Calculated properties

Compound & Symmetry & Method & Remark & ΔH_f [eV atom⁻¹] \\
\hline
AlSc3O & Pmmm & MS2 & - & -1.44 \\
GaCuHf2 & Fm-3m & r²SCAN+SOC & doubtful: it includes the strain energy of another functional's geometry & -0.30 \\